[r²SCAN+rVV10] RhBa8As3Cl4 [R-3m]: hole mass (in the ab plane) = 3.6 m_e, hole mass (along c) = 7.3 m_e
[DFT-r2SCAN] Nb3Bi4LiO14 [C2/c]: hole mass (at 2° from c) = 1.3 m_e, hole mass (at 2° from the normal to the bc plane) = 2.4 m_e, hole mass (along b) = 3.8 m_e